{"formula": "2H-CdI2", "sg": "P-3m1", "xc": "LAK", "electron effective mass [m0]": 0.46}
{"formula": "rutile (TiO2)", "case": "(110) surface, 9.7 Å thick film", "experiment": "bulk TiO2 (rutile, P42/mnm): band gap = 3.05 eV (298 K)", "xc": "r2SCANh", "theoretical electronic band gap [eV]": 2.58}
{"formula": "CdSe", "case": "(110) film, thickness ≈ 9 Å", "xc": "r2SCAN+D3(BJ)", "electron affinity χ [eV]": 4.19}
{"formula": "HfNb2VO8", "sg": "Pmmm", "xc": "DFT-r2SCAN", "remark": "doubtful: it includes the strain energy of another functional's geometry", "E_f [eV/atom]": -2.96}
{"formula": "NaLaZr2O6", "sg": "I-42m", "xc": "MACE-MPA-0+D3(BJ) (machine-learned potential)", "volume per atom [Å³/atom]": 13.7}
{"formula": "NdMn6Si6", "sg": "P6/mmm", "xc": "MACE-MPA-0 (machine-learned potential)", "volume per atom [Å³/atom]": 13.6}
{"formula": "RuFe2Ni", "sg": "P4/mmm", "xc": "DFT-r2SCAN", "density of states N(E) averaged over approximately E_F ± 0.2 eV [states/eV per atom]": 1.206, "mean carrier speed at the Fermi energy [10⁵ m/s]": 2.144, "spin polarisation in the vicinity of the Fermi level [%]": -24.72, "largest local spin magnetic moment μ_spin [μ_B]": 3.027}
{"formula": "ordered ZnSe0.4Te0.6", "sg": "R3m", "xc": "DFT-PBE", "directionally averaged hole effective mass (harmonic mean) [m0]": 0.195, "shear modulus (VRH average) [GPa]": 23.63, "Hill-averaged Young's modulus [GPa]": 60.86, "c11 [GPa]": 83.73, "c12 [GPa]": 31.40}